PET-MAD-S 1.6 (machine-learned potential) gives Ti2Sn (P63/mmc) (at 8 GPa) (remark: without LO-TO splitting) a highest phonon wavenumber at q = 0 (without LO–TO splitting) of 298 cm-1.